Simulation summary

| Compound | Space group | Functional | Result |
|---|---|---|---|
| AgAlO2 | P63/mmc | Boltzmann equation in r2SCAN | share of the lattice thermal conductivity that is tunnelling between modes at 300 K by the Boltzmann equation in r2SCAN 0.49 %; ratio of the best direction's lattice thermal conductivity to the worst's at 300 K by the Boltzmann equation in r2SCAN 1.14; lattice thermal conductivity in r2SCAN at 300 K in the worst direction 39.3 W/(m K); mean width of the phonons, as a share of their frequency, at 300 K by the Boltzmann equation in r2SCAN 0.85 %; mean lattice thermal conductivity at 300 K by the Boltzmann equation in r2SCAN 42.92 W/(m K) |
| AgIn3As2Te2 | #42 | r2SCANh | volume 31.1 Å³ per atom |